Simulation summary

According to HISS, a Si dangling bond (backed by three C) with Sb in place of the Si near the interface of nitrided SiO2 on the polar faces of 4H-SiC (0.7 Å into 4H-SiC from interface 1, Si face (0001) of 4H-SiC against nitrided SiO₂) (remark: one site in one model; the same calculation in HSE06 missed its lab check) has a trap energy E_T − E_V for the +1/0 transition, with E_V of 4H-SiC of 0.29 eV.

According to HISS, V_Si near the Al₂O₃/4H-SiC(0001) interface (z = 3.3 Å on the 4H-SiC side of interface 1 (Si-face (0001) 4H-SiC against Al₂O₃), bonded to 4 C atoms) (remark: one site in one model; the defect moves or rebonds away from this site; the same calculation in HSE06 missed its lab check) has a trap energy E_T − E_V for the +2/+1 transition, with E_V of 4H-SiC of 1.58 eV and a trap energy E_T − E_V for the +1/-1 transition, with E_V of 4H-SiC of 2.24 eV.